HSE06-D3//r2SCAN+rVV10 predicts that BCl3 adsorbed on amorphous SiO2 with 2.1 OSiMe3 and 2.1 OH per nm² (coverage 0.69 per nm², intact) (remark: not checked against measurements; distant slab atoms move, so it may depend on the cell's size; one small patch, and a learned potential made the glass; the surface is metastable, as it has a lower form; at best metastable, as a reacted form is lower in r2SCAN+rVV10) has an Ead (negative values indicate attraction to the surface) of -0.76 eV.
HSE06 ΔSCF on r2SCAN+rVV10 geometries predicts that a C atom (bonded to 2 O, and to O of the surface) of intact adsorbed CO2 on amorphous InGaZnO4 with 6.9 OH per nm² (coverage 0.86 per nm²) (remark: not checked against measurements; one small patch, and a learned potential made the glass; the surface is metastable, as it has a lower form; at best metastable, as a reacted form is lower; a bond of the surface opens) has a C 1s chemical shift referenced to the carbon atom bonded to 2 O in the free CO2 molecule of -3.37 eV.
HSE06-D3(BJ)//r2SCAN+rVV10 gives the ligand transfer F* + B(CH3)3 → CH3* + BF(CH3)2, which hands CH3 to a top Hf atom (originally bonded to 5 F and 3 O) on fluorinated monoclinic HfO2(-111), with 18.3 F per nm² (1.31 nm² cell) (remark: r2SCAN+rVV10 missed its lab check on barriers; the starting site has a lower form; the surface is metastable, as it has a lower form) an activation energy from the adsorbed state of 1.32 eV, an ETS relative to the separated reactants of 0.87 eV, a reverse activation energy from the adsorbed products of 0.29 eV and a highest overall barrier between any state and a later state, with the desorption step counted of 1.32 eV.
transition-state theory on optB88-vdW//r2SCAN+rVV10 predicts that the reaction MoO2Cl2 → MoO2Cl* + Cl* at a full inhibitor layer of trimethoxy(propyl)silane (bound by Si(nPr)(OMe)3 → SiC6H15O3* + ½ H2; 1.9 per nm²) on pristine Ru(0001) (in-plane cell area 1.57 nm², pressure of the gas 10 Pa) (remark: not checked against measurements; from a constrained structure, not a true saddle; the adsorbed precursor is ionized, so this holds only at about one per cell; the inhibitors move aside, over an unknown barrier; the rate leaves out the wait in a deeper state, so may be far too fast; the top may be a constrained point on the way into the layer; with estimated vibrations) has a log k (base 10, k in s⁻¹) for the surface reaction from the adsorbed state at 400 °C of 7.2.
HSE06 predicts that a complex of substitutional C and C at an interstitial site in diamond cubic Si (Fd-3m) (charge 0, spin 1, about D2d symmetry, nucleus: C with 1 C at 1.42 Å and 2 Si at 1.90 Å, part of the defect and with the most spin, mean of 2 alike) has a carbon-13 contact hyperfine coupling of 22.9 MHz, a dipolar part of the ¹³C hyperfine interaction, (A∥ − A_iso)/2 of 26.6 MHz, a net unpaired spin inside the atomic Voronoi polyhedron of 0.623 electrons, a s-orbital spin population in the atom's PAW sphere of 0.017 electrons and a p-orbital spin population in the atom's PAW sphere of 0.304 electrons.
rev-vdW-DF2 predicts that the reaction Mo(CH2CHCH2)2* + O* → Mo(CH2CHCH2)* + CH2CH(CH2)O* on Mo(110) (remark: this method puts whole depositions too far uphill) has a ΔE_rxn (species adsorbed separately) of 2.23 eV.